Computed values

Calculations on GeSc2SeTe3 [No. 44] with SevenNet-l3i5 (machine-learned potential) yield a volume per atom of 27.9 Å³/atom.